Relaxed structures from a DFT study of the reaction SiH3N(CH3)2* → SiH2N(CH3)2* + H* on Ni-terminated δ-Ni2Si(100) (axes b < a < c) precovered with 3.8 N(CH3)2 per nm²

They can include metastable forms and reference structures, such as a clean host or a free molecule. Learned potentials proposed many of the starting structures, and made any amorphous part.

A slab (C8H24N4Ni48Si24), relaxed in rev-vdW-DF2 with the first 32 atoms held:
108
Lattice="10.2355 0 0 -0.551 10.2207 0 0 0 25" pbc="T T F"
Ni 0.311 1.679 6
Ni 7.85 4.234 6
Ni 5.154 6.789 6
Ni 2.457 9.344 6
Ni 4.737 0.949 6.646
Ni 2.041 3.504 6.646
Ni 9.58 6.059 6.646
Ni 6.883 8.614 6.646
Si 9.008 0.055 6.872
Si 6.311 2.61 6.872
Si 3.615 5.165 6.872
Si 0.918 7.72 6.872
Si 2.542 1.332 7.232
Si -0.155 3.887 7.232
Si 7.384 6.443 7.232
Si 4.687 8.998 7.232
Ni 8.507 2.226 7.459
Ni 5.81 4.782 7.459
Ni 3.114 7.337 7.459
Ni 0.417 9.892 7.459
Ni 6.777 0.401 8.104
Ni 4.081 2.956 8.104
Ni 1.384 5.511 8.104
Ni 8.923 8.067 8.104
Ni 0.762 2.154 8.508
Ni 8.3 4.709 8.508
Ni 5.604 7.264 8.508
Ni 2.907 9.819 8.508
Ni 9.268 0.329 9.154
Ni 6.571 2.884 9.154
Ni 3.874 5.439 9.154
Ni 1.178 7.994 9.154
Si 4.984 1.221 9.337
Si 2.303 3.776 9.343
Si 9.837 6.354 9.41
Si 7.151 8.873 9.354
Si 8.748 2.475 9.771
Si 6.047 5.024 9.782
Si 3.317 7.587 9.775
Si 0.656 10.112 9.798
Ni 2.776 1.596 9.94
Ni 0.085 4.147 9.906
Ni 4.928 9.242 9.895
Ni 7.62 6.688 9.971
Ni 7.184 0.82 10.51
Ni 4.521 3.424 10.617
Ni 1.778 5.901 10.553
Ni 9.332 8.554 10.556
Ni 0.386 1.679 11.018
Ni 7.926 4.332 11.026
Ni 5.155 6.815 11.013
Ni 2.522 9.455 11.013
Ni 4.686 0.951 11.586
Ni 2.051 3.464 11.597
Ni 6.819 8.549 11.595
Ni 9.631 6.07 11.673
Ni 8.496 2.215 12.137
Si 6.272 2.542 12.064
Si 3.571 5.12 12.123
Ni 3.013 7.357 12.12
Si 8.961 0.004 12.16
Si -0.127 3.865 12.214
Si 4.65 8.999 12.215
Si 2.542 1.381 12.346
Ni 5.791 4.749 12.282
Ni 0.42 9.762 12.323
Si 7.436 6.427 12.363
Ni 6.765 0.378 12.852
Si 0.85 7.559 12.875
Ni 8.862 8.101 12.88
Ni 1.45 5.361 13.019
Ni 4.147 2.954 13.116
N 1.761 0.648 13.843
N 6.672 5.663 13.868
H 0.088 1.953 14.002
H 5.262 7.222 14.105
H 8.165 4.177 14.163
H 2.851 9.584 14.245
N 1.121 6.711 14.531
C 0.79 1.41 14.645
H 6.101 1.277 14.668
C 7.377 4.698 14.724
C 5.817 6.502 14.718
H 3.162 7.204 14.718
H 9.283 6.494 14.775
C 2.071 10.142 14.779
N 4.497 2.639 14.901
H 6.652 3.954 15.081
H 0.212 0.706 15.267
H 1.313 2.13 15.298
H 5.104 5.863 15.262
C -0.045 6.518 15.394
C 2.321 6.899 15.354
H 6.432 7.06 15.449
H 1.448 9.442 15.356
H 3.095 0.632 15.473
C 5.481 1.742 15.466
H 3.003 3.972 15.526
H 7.819 5.208 15.596
H 2.586 5.963 15.87
H 5.019 0.918 16.048
C 3.792 3.34 15.954
H 0.031 5.57 15.956
H -0.133 7.351 16.12
H 2.153 7.67 16.129
H 6.168 2.267 16.164
H 4.48 3.98 16.551
H 3.324 2.637 16.677
